Computed values

With optB88-vdW//rev-vdW-DF2, we obtain for AlH2(N(CH3)3) adsorbed on Al-terminated Al3Ti(110) (remark: the same calculation in rev-vdW-DF2 missed its lab check) a formation energy (reference phases: Al(s), CH4(g), NH3(g), H2(g)) of 1.02 eV.
With optB88-vdW//rev-vdW-DF2, we obtain for CHCHCCCH adsorbed at the (011) face of IrSi with Si termination (axis convention b < a < c) (remark: the same calculation in rev-vdW-DF2 missed its lab check) a formation energy relative to CH4(g) and H2(g) of 6.26 eV.
With r2SCAN+rVV10//rev-vdW-DF2, we obtain for PO adsorbed on Rh(211) (remark: the same calculation in rev-vdW-DF2 missed its lab check; the slab's lower magnetic state isn't used) a formation energy referenced to gas-phase H2O, PH3 and H2 of -3.03 eV.
With r2SCAN+rVV10//rev-vdW-DF2, we obtain for CHCHCCHCH/C49-TiSi2(021) (Si-terminated, a < c < b) (remark: the same calculation in rev-vdW-DF2 missed its lab check) a formation energy relative to CH4(g) and H2(g) of 5.23 eV.
Calculations on CH3NHCCH2 adsorbed on Co(0001) with rev-vdW-DF2 (remark: this method missed its lab check) yield a formation energy referenced to gas-phase CH4, NH3 and H2 of 2.61 eV.
With r2SCAN+rVV10//rev-vdW-DF2, we obtain for atomic C adsorbate on the Si termination of PtSi(011) (b < a < c) (remark: the same calculation in rev-vdW-DF2 missed its lab check) a formation energy relative to CH4(g) and H2(g) of 3.51 eV.
With HSE06 hybrid DFT, we obtain for an H2O impurity (one molecule, intact or as two OH) in underdense amorphous InGaZnO4 (5.53 g/cm³) (at a site beside a void where it rests at charge 0 as two hydroxyls, with O bonded to In at 2.14 Å, In at 2.21 Å, In at 2.26 Å, and O bonded to In at 2.14 Å, In at 2.20 Å, Fermi level at the conduction band minimum, against water vapour) (remark: a learned potential made the glass; not checked against measurements, and a related check on crystals missed; without dispersion; one site in one model) a formation energy in charge state 0 of -1.28 eV.
With RPBE//rev-vdW-DF2, we obtain for NiOCp adsorbed on Ni(111) (remark: the same calculation in rev-vdW-DF2 missed its lab check) a formation energy (reference phases: Ni(s), CH4(g), H2O(g), H2(g)) of 7.47 eV.
With r2SCAN meta-GGA, we obtain for a Si vacancy near the interface of HfO2/SiO2 on Si0.75Ge0.25(001) strained to Si (7.3 Å into the Si0.75Ge0.25 from interface 1, the upper (001) face of Si0.75Ge0.25 against SiO2, at a site bonded to 2 Ge + 2 Si, Fermi level at the VBM of Si0.75Ge0.25, against Si) (remark: one site in one model; a nearby site is lower; a lower state of another sort isn't counted; not converged with the cell's size; not checked against measurements) a defect formation energy in charge state +1 of 3.46 eV.
With HSE06 hybrid DFT, we obtain for O interstitial near the amorphous HfO2/amorphous In3GaZn2O8 interface (1.8 Å into the amorphous In3GaZn2O8 from interface 1, bonded to 1 Hf + 1 In + 1 O at charge +2, bonded to 2 Hf + 1 Zn at charge -2, Fermi level at the VBM of amorphous In3GaZn2O8, against O2 molecules) (remark: one site in one model; its depth differs with its charge; not checked against measurements) a defect formation energy in charge state +2 of 0.97 eV, a defect formation energy in charge state +1 of 0.51 eV, a defect formation energy in charge state -1 of 2.78 eV and a defect formation energy in charge state -2 of 4.01 eV.
Calculations on substitutional F on the O site in amorphous In-Ga-O (In:Ga = 2:1) (Fermi level at the conduction band edge, reference states ½F2 and ½O2, oxygen site with original nearest neighbors Ga (1.83 Å) and In (2.03, 2.11 Å)) with DD-PBE0 (remark: a learned potential made the glass; not checked against measurements; one site in one model; the ion has left its site, so it's more like an interstitial near a neutral vacancy) yield a formation energy in charge state -1 of 0.65 eV.
Calculations on interstitial fluorine in amorphous indium gallium oxide (In:Ga = 1:1) (site where it relaxes to a fluoride ion in charge state -1, F coordinated to two In atoms at 2.16 and 2.18 Å, E_F at the CBM, relative to ½F2) with HSE06 hybrid DFT (remark: a learned potential made the glass; not checked against measurements; one site in one model; includes a lasting rearrangement of the glass) yield a formation energy in charge state -1 of -3.15 eV.